DFT results

Pt3Al (I4/mcm), Nb substituting for Al, 12.5% Nb; r²SCAN+SOC (remark: doubtful); density of states within about 0.4 eV of the Fermi level: 0.508 states/eV per atom
MnCo₃PtNi₃ (#25); DFT (PBEsol); density of states within about 0.4 eV of the Fermi level: 1.355 states/eV per atom; spin polarisation near the Fermi level: -24.08 %; largest spin moment on one atom: 2.814 μB
Si3GeSn2 (P3m1), P substituting for Sn (site 1 of 4), 1 in 12; r²SCAN+SOC; density of states within about 0.4 eV of the Fermi level: 0.176 states/eV per atom
VPd3 (Pm-3m), Ge substituting for Pd, 1 in 24; hybrid DFT (HSE06) (remark: doubtful); density of states within about 0.4 eV of the Fermi level: 0.253 states/eV per atom; net spin moment of the cell: 15.88 μB
PdNi3N (Cm); DFT (PBEsol) (remark: doubtful: the average over energy may be far from the value at the Fermi level itself, and can even change the other way); density of states within about 0.4 eV of the Fermi level: 1.019 states/eV per atom
Au2AgSn (P4/mmm), Pt substituting for Ag, 1 in 8; TM; density of states within about 0.4 eV of the Fermi level: 0.306 states/eV per atom
ScHf2Zr4Ti (P4/mmm), neutral Ti-on-Sc antisite, 32-atom cell; DFT (PBEsol); density of states within about 0.4 eV of the Fermi level: 1.450 states/eV per atom
TiSi₂ (titanium disilicide) (#153), Zn dopant on a Ti site, 1 in 9; DFT (r2SCAN) (remark: doubtful: the average over energy may be far from the value at the Fermi level itself, and can even change the other way); density of states within about 0.4 eV of the Fermi level: 0.362 states/eV per atom